First-principles data

[PBE0-D3(BJ)//ωB97X-D3(BJ)] HfH3Cl···SiH3Cl product complex formed by gas-phase ligand exchange between HfH2Cl2 and SiH4, multiplicity: singlet (remark: not checked against measurements): enthalpy relative to the separated reactants at 298 K = 87.5 kJ mol⁻¹
[PW6B95-D3(BJ)//ωB97X-D3(BJ)] the reactant complex of the gas-phase protolysis Ti(NH2)CpCl2 + NH3 → Ti(NH2)2CpCl + HCl, singlet (remark: not checked against measurements): enthalpy relative to the separated reactants at 298 K = -21.0 kJ mol⁻¹
[PW6B95-D3(BJ)//ωB97X-D3(BJ)] reactant complex of the gas-phase protolysis Pt(CH3)2CpCl + HCl → Pt(CH3)CpCl2 + CH4, multiplicity: singlet (remark: not checked against measurements): enthalpy relative to the separated reactants at 298 K = -31.9 kJ mol⁻¹
[ωB97M-V//ωB97X-D3(BJ)] reactant complex (RC) for the ligand-exchange reaction WH2(O)Cl2 + AlH3 → WH3(O)Cl + AlH2Cl in the gas phase, multiplicity: singlet (remark: not checked against measurements): enthalpy relative to the separated reactants at 298 K = -128.2 kJ mol⁻¹
[PW6B95-D3(BJ)//ωB97X-D3(BJ)] product complex of the gas-phase protolysis Ni(CH2CHCH2)Cp + PH3 → Ni(CH2CHCH2)(PH2) + CpH, multiplicity: singlet (remark: not checked against measurements): enthalpy relative to the separated reactants at 298 K = 35.9 kJ mol⁻¹
[r²SCAN-D4//ωB97X-D3(BJ)] reactant complex (RC) for the ligand-exchange reaction MoHCl3 + BH3 → MoH2Cl2 + BH2Cl in the gas phase, triplet state (remark: not checked against measurements): enthalpy relative to the separated reactants at 298 K = -125.5 kJ mol⁻¹
[r²SCAN-D4//ωB97X-D3(BJ)] product complex of the gas-phase protolysis WH2Cp2 + HBr → WH2CpBr + CpH, multiplicity: singlet (remark: not checked against measurements): enthalpy relative to the separated reactants at 298 K = -22.8 kJ mol⁻¹
[r²SCAN-D4//ωB97X-D3(BJ)] reactant complex of the gas-phase reaction Mo(cyclo[CH2CHCHCHCHCHCH])(CO)2 + Si(OH)3(Si(OH)3) → Mo(cyclo[CH2CHCHCHCHCHCH])(Si(OH)3)2(CO)2, singlet; second reactant: a molecular model of an oxygen vacancy, which is an Si-Si bond; surface modeled: silica (remark: not checked against measurements): enthalpy relative to the separated reactants at 298 K = -117.1 kJ mol⁻¹
[PW6B95-D3(BJ)//ωB97X-D3(BJ)] reactant complex of the gas-phase reaction MoOCl4 + Si(OH)3(Si(OH)3) → MoO(Si(OH)3)Cl3 + SiCl(OH)3, singlet; second reactant: a molecular model of an oxygen vacancy, which is an Si-Si bond; surface modeled: silica (remark: not checked against measurements): enthalpy relative to the separated reactants at 298 K = -73.9 kJ mol⁻¹
[ωB97M-V//ωB97X-D3(BJ)] product-side complex Pt(acac)Cl···SiCl3OC(CH3)(CHC(CH3)(O)) formed in the gas-phase ligand exchange of Pt(acac)2 with SiCl4, singlet; acac: acetylacetonate (remark: not checked against measurements): enthalpy relative to the separated reactants at 298 K = -26.2 kJ mol⁻¹
[ωB97M-V//ωB97X-D3(BJ)] the reactant complex of the gas-phase abstraction Ga(CH3)3 + Br → Ga(CH2)(CH3)2 + HBr, doublet (remark: not checked against measurements): enthalpy relative to the separated reactants at 298 K = -102.3 kJ mol⁻¹
[r²SCAN-D4//ωB97X-D3(BJ)] reactant complex of the gas-phase addition MoOCl4 + SiH3N(CH3)2 → Mo(N(CH3)2)(SiH3O)Cl4, multiplicity: singlet (remark: not checked against measurements): enthalpy relative to the separated reactants at 298 K = -28.3 kJ mol⁻¹
[ωB97M-V//ωB97X-D3(BJ)] the reactant complex of the gas-phase protolysis SiH2FN(CH3)2 + HF → SiHF2N(CH3)2 + H2, singlet (remark: not checked against measurements): enthalpy relative to the separated reactants at 298 K = -30.3 kJ mol⁻¹
[r²SCAN-D4//ωB97X-D3(BJ)] reactant complex of the gas-phase abstraction Rh(EtCp)(chd) + F → Rh(cyclo[C(CHCH3)CHCHCHCH])(chd) + HF, doublet; chd: 1,3-cyclohexadiene (remark: not checked against measurements): enthalpy relative to the separated reactants at 298 K = -260.4 kJ mol⁻¹
[PW6B95-D3(BJ)//ωB97X-D3(BJ)] ligand-transfer intermediate in the gas-phase reaction NiCl2 + Al(C2H5)3 → Ni(C2H5)Cl + Al(C2H5)2Cl, triplet, both the breaking and the forming bonds present (remark: not checked against measurements): enthalpy relative to the separated reactants at 298 K = -163.6 kJ mol⁻¹
[PW6B95-D3(BJ)//ωB97X-D3(BJ)] product complex of the gas-phase protolysis Rh(MeCp)(chd) + PH3 → Rh(PH2)(chd) + MeCpH, singlet; MeCpH: 1-methylcyclopentadiene, chd: 1,3-cyclohexadiene (remark: not checked against measurements): enthalpy relative to the separated reactants at 298 K = 41.8 kJ mol⁻¹
[ωB97M-V//ωB97X-D3(BJ)] reactant complex of the gas-phase ligand exchange Rh(Me-amd)(CO)2 + SiH2Cl2 → RhCl(CO)2 + SiH2ClN(C(CH3)(NCH3))(CH3), singlet; Me-amd: N,N'-dimethylacetamidinate (remark: not checked against measurements): enthalpy relative to the separated reactants at 298 K = -29.5 kJ mol⁻¹
[PW6B95-D3(BJ)//ωB97X-D3(BJ)] intermediate in the gas-phase protonolysis reaction RhF6 + CH3SH → Rh(CH3S)F5 + HF, quartet, whose only reacting bonds are the old Rh-F and the new H-F (remark: not checked against measurements): enthalpy relative to the separated reactants at 298 K = -252.4 kJ mol⁻¹
[PBE0-D3(BJ)//ωB97X-D3(BJ)] reactant complex (RC) of the protolysis Ti(CH3O)3Cl(g) + CH3OH(g) → Ti(CH3O)4(g) + HCl(g), multiplicity: singlet (remark: not checked against measurements): enthalpy relative to the separated reactants at 298 K = -37.3 kJ mol⁻¹
[r²SCAN-D4//ωB97X-D3(BJ)] intermediate of the gas-phase ligand exchange Ir(hfac)(CO)2 + BH3 → IrH(CO)2 + BH2OC(CF3)(CHC(CF3)(O)), singlet, with both the old and the new bonds; hfac: hexafluoroacetylacetonate (remark: not checked against measurements): enthalpy relative to the separated reactants at 298 K = -61.8 kJ mol⁻¹